{"formula": "GaP (gallium monophosphide)", "case": "tin replacing phosphorus, charge +1, spin 1, about C3v symmetry, nucleus: Ga with 3 P at 2.35 Å and 1 Sn at 2.53 Å, 2.53 Å from the atom with the most spin", "xc": "DD-PBE0 on HSE06 geometries", "remark": "the ground state is unsure; rough, as it's sensitive to the k-mesh; the isotropic part lacks core polarization", "⁶⁹Ga isotropic hyperfine coupling [MHz]": -41.8, "⁶⁹Ga anisotropic hyperfine parameter b (A∥ = a + 2b) [MHz]": -1.41}
{"formula": "GaN (gallium mononitride)", "case": "defect pair of boron replacing gallium and manganese replacing gallium, charge +1, spin 3/2, about C1 symmetry, nucleus: Ga with 4 N at 1.93 to 2.00 Å, 3.25 Å from the atom with the most spin", "xc": "DD-PBE0 on HSE06 geometries", "remark": "the isotropic part lacks core polarization", "⁶⁹Ga isotropic hyperfine coupling [MHz]": 25.6, "⁶⁹Ga anisotropic hyperfine parameter b (A∥ = a + 2b) [MHz]": 1.59}
{"formula": "monoclinic gallia", "case": "defect pair of zinc replacing gallium and zirconium replacing gallium, charge +1, spin 1/2, on the Ga site with 4 O at a mean 1.84 Å and the Ga site with 6 O at a mean 2.00 Å, about C1 symmetry, nucleus: Ga with 4 O at 1.81 to 1.90 Å, 1.9 Å from the atom with the most spin", "xc": "PBEsol on HSE06 geometries", "remark": "the isotropic part lacks core polarization", "⁶⁹Ga isotropic hyperfine coupling [MHz]": -49.6, "⁶⁹Ga anisotropic hyperfine parameter b (A∥ = a + 2b) [MHz]": -1.13}
{"formula": "GaAs (gallium monoarsenide)", "case": "defect pair of silicon replacing gallium and interstitial hydrogen, charge +1, spin 1/2, about C3v symmetry, nucleus: Ga with 4 As at 2.44 to 2.46 Å, 6.8 Å from the atom with the most spin, mean of 3 alike", "xc": "PBEsol on HSE06 geometries", "remark": "this charge is never the stable one; the isotropic part lacks core polarization", "⁶⁹Ga isotropic hyperfine coupling [MHz]": 30.9, "⁶⁹Ga anisotropic hyperfine parameter b (A∥ = a + 2b) [MHz]": 1.62}